Within PBE, HfWO4 (space group Pc) is found to have a density of 10.55 g/cm3, a ⟨dNN⟩ of 2.057 Å, a unit-cell parameter a of 5.069 Å, a b-axis lattice constant of 5.071 Å, a c lattice constant of 5.341 Å and a β (conventional cell) of 102.2 °.
SrPbTi2O6 (space group Fm-3m) was studied in PBE, where its density equals 6.527 g/cm3, its ⟨dNN⟩ equals 2.142 Å, its unit-cell parameter a equals 7.911 Å, its mean nearest-neighbour (NN) distance of strontium for a coordination number of 12 equals 2.797 Å and its mean nearest-neighbour (NN) distance of lead for a coordination number of 12 equals 2.797 Å.